formula & symmetry & system & functional & remark & energy relative to the unstrained cell [meV/atom] & mean in-plane stress, positive in tension [GPa] \\
\hline
Mo2S3Se & P21/m & +1.2% biaxial strain in the (001) plane & GFN1-xTB (tight binding) & doubtful: it relaxed to a cell whose proportions differ from the given one's by over 8% & 2.899 & 2.051 \\